Crystal & Symmetry & System & Theory & Volume [Å³ per atom] \\
\hline
La4Mg3Ga & R-3m & -1.5% uniaxial strain along [1-100] & MACE-MPA-0 (machine-learned potential) & 30 \\
hexagonal Mn$_{2}$N & P6$_{3}$/mmc & at 4 GPa & TM & 9 \\